Simulation summary

Crystal; Case; Functional; Remark; Result
bare Cu(111); "reaction CoCp(CO)2 → Co(CO)2* + C5H5* (CoCp(CO)2 = dicarbonyl(cyclopentadienyl)cobalt) at a full inhibitor layer of butanethiol (bound by BuSH → C4H9S* + ½ H2; 6.1 per nm²), 1.48 nm² cell, gas at 10 Pa"; transition-state theory on optB88-vdW//r2SCAN+rVV10; "not checked against measurements; a structure isn't fully relaxed; from a constrained structure, not a true saddle; the final products' energy is unknown; the inhibitors move aside, over an unknown barrier; with estimated vibrations"; "log₁₀ of the net reaction rate per surface site (s⁻¹) at 150 °C, side reactions ignored -74.4; log₁₀ of the net reaction rate per surface site (s⁻¹) at 250 °C, side reactions ignored -60.3; log₁₀ of the net reaction rate per surface site (s⁻¹) at 350 °C, side reactions ignored -50.7"
amorphous SiO2 surface bearing 4.1 OH groups per nm²; "reaction O-H* + AlHMe2 → O-AlHMe* + CH4 (AlHMe2 = hydridodimethylaluminium) at a full inhibitor layer of (dimethylamino)trimethylsilane (bound by SiMe3(NMe2) + H* → SiC3H9* + C2H7N; 2.8 per nm²), at a gas pressure of 10 Pa, in a 1.45 nm² simulation cell"; transition-state theory on rev-vdW-DF2//r2SCAN+rVV10; "not checked against measurements; one patch of a glass that a learned potential made; the slab has a lower form; with estimated vibrations"; "Arrhenius activation energy of the surface reaction starting from the adsorbed state at 250 °C 0.70 eV; log10(k/s⁻¹) from the adsorbed state at 250 °C 6.5; log10(k_rev/s⁻¹) at 250 °C -7.0; log10 of the reaction probability at 250 °C -8.4"